DFT results

crystal & system & method & remark & result \\
\hline
HfO$_{2}$($\bar{1}$11) (monoclinic, hydroxylated, 2.3 terminal OH nm⁻² + 2.3 bridging OH nm⁻²) & C atom (in C10H24N3W; bonded to 3 H and N; one of 2 alike) of the adsorbed product of the step O-H* + W(NtBu)2(NMe2)2 → O-W(NtBu)2(NMe2)* + HNMe2, adsorbed at a surface density of 0.76 × 10¹⁴ per cm² & PBEsol ΔSCF on r2SCAN+rVV10 geometries & its lab check passed, but had no case like this; the product may have lower forms & binding energy E$_{b}$ of the carbon 1s level with respect to the vacuum level of the surface without adsorbates (calibrated to one measured line) 289.93 eV \\
α-cristobalite SiO2(101) with 4.9 single silanols per nm² & C atom (in C12H31GaN3; bonded to 2 H, N and C; C-N 1.49 Å, C-C 1.51 Å; one of 2 alike) of reacted Ga(NEt2)3 (turned into C12H31GaN3 (with H from the slab, on O)), coverage 0.61 per nm² & HSE06 ΔSCF on r2SCAN+rVV10 geometries & its lab check passed, but had no case like this; other products may be lower & binding energy E$_{b}$ of the carbon 1s level with respect to the vacuum level of the surface without adsorbates (calibrated to one measured line) 291.82 eV \\
bare 4H-SiC(11$\bar{2}$0) & C atom (in C2H5O; bonded to 2 H, O and C) of reacted EtOH (split into C2H5O (on Si) and H (on C)), adsorbed at a surface density of 0.93 × 10¹⁴ per cm² & r2SCAN ΔSCF on r2SCAN+rVV10 geometries & other products may be lower & binding energy E$_{b}$ of the carbon 1s level with respect to the vacuum level of the surface without adsorbates (calibrated to one measured line) 291.11 eV; XPS chemical shift of C 1s from the substrate component 3.30 eV; initial-state C 1s chemical shift referenced to the substrate signal 1.60 eV; C 1s final-state shift vs. the substrate line 1.70 eV \\
(0001)-oriented α-Al$_{2}$O$_{3}$ with its surface hydroxylated to 15.3 bridging OH per nm² & C atom (bonded to H and 2 C; one of 3 alike) of intact adsorbed In(acac)3, adsorbed at a surface density of 0.73 × 10¹⁴ per cm² & PBEsol ΔSCF on r2SCAN+rVV10 geometries & its lab check passed, but had no case like this & binding energy E$_{b}$ of the carbon 1s level with respect to the vacuum level of the surface without adsorbates (calibrated to one measured line) 288.72 eV \\
clean Pt(111) surface & C atom (in C2H5; bonded to 2 H and C, and to Pt of the surface; one of 2 alike) of reacted GaEt3 (split into C2H5Ga (on Pt) and 2 × C2H5 (on Pt)), adsorbed at a surface density of 0.94 × 10¹⁴ per cm² & r2SCAN ΔSCF on r2SCAN+rVV10 geometries & its lab check passed, but had no case like this; other products may be lower & C 1s BE (vs. E$_{F}$, one-point calibration to experiment) 283.27 eV \\
clean Ru(0001) surface & C atom (in C14H18Ru; bonded to 3 H and C; one of 2 alike) of reacted Ru(EtCp)2 (rearranged), adsorbed at a surface density of 0.99 × 10¹⁴ per cm² & r2SCAN ΔSCF on r2SCAN+rVV10 geometries & its lab check passed, but had no case like this; other products may be lower; the hole is probably overscreened in this small cell; a charge-transfer final state, so the main line may lie higher & C 1s BE (vs. E$_{F}$, one-point calibration to experiment) 285.40 eV \\
clean Co(0001) surface & C atom (bonded to O and Ru, and to 2 Co of the surface) of intact adsorbed tricarbonyl(1,3-cyclohexadiene)ruthenium, adsorbed at a surface density of 1.19 × 10¹⁴ per cm² & r2SCAN ΔSCF on r2SCAN+rVV10 geometries & its lab check passed, but had no case like this & C 1s BE (vs. E$_{F}$, one-point calibration to experiment) 285.45 eV \\
pristine In$_{0.5}$Ga$_{0.5}$As (110) facet & C atom (bonded to 3 H and N; one of 2 alike) of intact adsorbed SiMe3(NMe2), adsorbed at a surface density of 0.69 × 10¹⁴ per cm² & HSE06 ΔSCF on r2SCAN+rVV10 geometries & its lab check passed, but had no case like this; the alloy is an ordered stand-in & binding energy E$_{b}$ of the carbon 1s level with respect to the vacuum level of the surface without adsorbates (calibrated to one measured line) 290.55 eV \\
pristine NiSi(010) in the Pnma setting with b as the smallest lattice parameter & C atom (bonded to 3 C and O) of intact adsorbed tBuOH, adsorbed at a surface density of 0.89 × 10¹⁴ per cm² & r2SCAN ΔSCF on r2SCAN+rVV10 geometries & its lab check passed, but had no case like this; the thin slab distorts; the surface is metastable, as it has a lower form & C 1s BE (vs. E$_{F}$, one-point calibration to experiment) 287.41 eV \\
chlorinated rutile TiO2(110), with 2.6 terminal Cl and 2.6 bridging Cl per nm² & C atom (bonded to 3 H and C) of intact adsorbed EtOH, coverage 0.87 per nm² & PBEsol ΔSCF on r2SCAN+rVV10 geometries & its lab check passed, but had no case like this & binding energy E$_{b}$ of the carbon 1s level with respect to the vacuum level of the surface without adsorbates (calibrated to one measured line) 290.73 eV \\
hydroxylated wz-ZnO(0001) (5.6 μ-OH nm⁻²) & C atom (in C3H10NOSn; bonded to 3 H and N; one of 2 alike) of the adsorbed product of the step O-SnMe(NMe2)2* + H2O → O-SnMe(NMe2)(OH)* + HNMe2 (earlier: SnMe(NMe2)3 binds at O-H and loses NMe2 as HNMe2), adsorbed at a surface density of 0.92 × 10¹⁴ per cm² & r2SCAN ΔSCF on r2SCAN+rVV10 geometries & its lab check passed, but had no case like this; the slab has an unscreened polarization field; the slab's own field lowers the top's lines by roughly 0.2 eV against the substrate's; the product may have lower forms & binding energy E$_{b}$ of the carbon 1s level with respect to the vacuum level of the surface without adsorbates (calibrated to one measured line) 288.96 eV \\
clean W(110) surface & C atom (bonded to H and 2 C, and to 3 W of the surface) of intact adsorbed tricarbonyl(1,3-cyclohexadiene)ruthenium, adsorbed at a surface density of 0.88 × 10¹⁴ per cm² & PBEsol ΔSCF on r2SCAN+rVV10 geometries & its lab check passed, but had no case like this; partly dissociated, with a bond stretched by over 18% & C 1s BE (vs. E$_{F}$, one-point calibration to experiment) 285.05 eV \\
Si(100)-(2×1), with one OH and one H on each dimer, and every OH on the same side of the row & C atom (in C2H2; bonded to H and C, and to Si of the surface; one of 2 alike) of reacted C2H2 (inserted into a surface Si-Si bond), coverage 0.85 per nm² & HSE06 ΔSCF on r2SCAN+rVV10 geometries & the surface is metastable, as it has a lower form; other products may be lower; less sure, as electrons probably drifted into a level that the hole pulls down & binding energy E$_{b}$ of the carbon 1s level with respect to the vacuum level of the surface without adsorbates (calibrated to one measured line) 288.30 eV \\
O(2×1)/Mo(110) with threefold-hollow adsorption at θ_O = 0.5 & C atom (in C3H8N; bonded to 3 H and N) of reacted Zr(NEtMe)4 (split into C9H24N3Zr (on Mo and O) and C3H8N (on Mo)), adsorbed at a surface density of 0.55 × 10¹⁴ per cm² & PBEsol ΔSCF on r2SCAN+rVV10 geometries & its lab check passed, but had no case like this; other products may be lower & C 1s BE (vs. E$_{F}$, one-point calibration to experiment) 284.94 eV \\
bare Ir(111) & C atom (bonded to H, 2 C and Ir; one of 5 alike) of intact adsorbed (1,3-cyclohexadiene)(methylcyclopentadienyl)iridium, coverage 0.98 per nm² & r2SCAN ΔSCF on r2SCAN+rVV10 geometries & its lab check passed, but had no case like this; partly dissociated, with a bond stretched by over 18% & C 1s BE (vs. E$_{F}$, one-point calibration to experiment) 283.90 eV \\
hydroxylated β-Ga2O3(010), with 5.8 terminal OH and 5.8 bridging OH per nm² & C atom (in C5H7O2; bonded to H and 2 C) of reacted acetylacetone (enol) (split into C5H7O2 (on Ga) and H (on O)), coverage 0.73 per nm² & PBEsol ΔSCF on r2SCAN+rVV10 geometries & its lab check passed, but had no case like this; other products may be lower & binding energy E$_{b}$ of the carbon 1s level with respect to the vacuum level of the surface without adsorbates (calibrated to one measured line) 289.48 eV \\
bare MgO(100) & C atom (bonded to 3 H and C; one of 8 alike) of intact adsorbed Ti(OiPr)4, coverage 0.57 per nm² & PBEsol ΔSCF on r2SCAN+rVV10 geometries & its lab check passed, but had no case like this & binding energy E$_{b}$ of the carbon 1s level with respect to the vacuum level of the surface without adsorbates (calibrated to one measured line) 289.41 eV \\
clean (001) face of TiSi$_{2}$ in the C54 structure & C atom (bonded to 2 H, N and C; one of 4 alike) of intact adsorbed Hf(NEtMe)4, adsorbed at a surface density of 0.64 × 10¹⁴ per cm² & PBEsol ΔSCF on r2SCAN+rVV10 geometries & its lab check passed, but had no case like this; the thin slab distorts; the surface is metastable, as it has a lower form; the hole is probably overscreened in this small cell; a charge-transfer final state, so the main line may lie higher & C 1s BE (vs. E$_{F}$, one-point calibration to experiment) 286.62 eV \\
unpassivated germanium (100) in the p(2×2) tilted-dimer structure & C atom (bonded to O and 2 C, and to Ge of the surface) of intact adsorbed hexafluoroacetylacetone (enol), adsorbed at a surface density of 0.78 × 10¹⁴ per cm² & PBEsol ΔSCF on r2SCAN+rVV10 geometries & its lab check passed, but had no case like this & binding energy E$_{b}$ of the carbon 1s level with respect to the vacuum level of the surface without adsorbates (calibrated to one measured line) 290.88 eV \\
clean Cu(100) surface & C atom (in C6H16NSi; bonded to 3 H and C; one of 4 alike) of reacted SiH3(NiPr2) (split into C6H16NSi (on Cu) and H (on Cu)), adsorbed at a surface density of 0.99 × 10¹⁴ per cm² & r2SCAN ΔSCF on r2SCAN+rVV10 geometries & its lab check passed, but had no case like this; other products may be lower; the hole is probably overscreened in this small cell; a charge-transfer final state, so the main line may lie higher & C 1s BE (vs. E$_{F}$, one-point calibration to experiment) 284.97 eV \\
hydroxylated bixbyite In2O3(111), with 3.4 bridging OH per nm² & C atom (in CHO2; bonded to H and 2 O) of the adsorbed product of the step OH* + HCOOH → O2CH* + H2O, coverage 0.56 per nm² & r2SCAN ΔSCF on r2SCAN+rVV10 geometries & the product may have lower forms; less sure, as electrons probably drifted into a level that the hole pulls down & binding energy E$_{b}$ of the carbon 1s level with respect to the vacuum level of the surface without adsorbates (calibrated to one measured line) 292.99 eV \\
($\bar{1}$11)-oriented monoclinic ZrO$_{2}$ after surface hydroxylation (4.5 × 10¹⁴ OH/cm² in bridging sites) & C atom (bonded to H, C and N; 1.6 Å above the adsorbate-free surface's top heavy atom) of intact adsorbed imidazole, adsorbed at a surface density of 0.75 × 10¹⁴ per cm² & HSE06 ΔSCF on r2SCAN+rVV10 geometries & its lab check passed, but had no case like this & binding energy E$_{b}$ of the carbon 1s level with respect to the vacuum level of the surface without adsorbates (calibrated to one measured line) 290.68 eV \\
(111) surface of TiN with a full NH overlayer where the next nitrogen layer would lie & C atom (bonded to 3 F and C; C-F 1.35 to 1.36 Å, C-C 1.49 Å) of intact adsorbed hexafluoroacetylacetone (enol), adsorbed at a surface density of 1.08 × 10¹⁴ per cm² & r2SCAN ΔSCF on r2SCAN+rVV10 geometries & its lab check passed, but had no case like this; an idealized termination; a bond of the surface opens & C 1s BE (vs. E$_{F}$, one-point calibration to experiment) 292.11 eV \\
bare β-Si3N4(0001) & C atom (in C8H12Pt; bonded to H, 2 C and Pt) of reacted Pt(MeCp)Me3 (split into C9H15Pt (on N and Si) and H (on N)), coverage 0.67 per nm² & PBEsol ΔSCF on r2SCAN+rVV10 geometries & its lab check passed, but had no case like this; the surface is metastable, as it has a lower form; other products may be lower; less sure, as electrons probably drifted into a level that the hole pulls down & binding energy E$_{b}$ of the carbon 1s level with respect to the vacuum level of the surface without adsorbates (calibrated to one measured line) 291.30 eV \\